First-principles data

At the r2SCAN meta-GGA level, zinc-blende SiC (3C, F-43m) with 6.25% Ti substitution on the Si sublattice (3.0×10²¹ dopants/cm³) (periodic array of neutral dopants, at the undoped r2SCAN lattice, site symmetry -43m) (remark: not checked against measurements) shows an average first-shell distance around titanium of 1.998 Å, a Ti displacement from the substitutional site of 0.00 Å and an average distance from the original host atom to its nearest neighbors before substitution of 1.887 Å.
At the r2SCAN meta-GGA level, P63mc 4H-SiC with 1.56% substitution of Si by Ti (7.6×10²⁰ cm⁻³) (periodic array of neutral dopants, site beside 4 C (quasi-cubic), at the undoped r2SCAN lattice, site symmetry 3m) (remark: not checked against measurements; another form is close in energy, and other methods may prefer it) shows an average first-shell distance around titanium of 2.005 Å, a min. NN distance of Ti of 1.999 Å, a longest Ti nearest-neighbor bond length of 2.024 Å, a Ti displacement from the substitutional site of 0.05 Å, an average distance from the original host atom to its nearest neighbors before substitution of 1.885 Å and a mean linear eigenstrain of the cell of 0.136 %.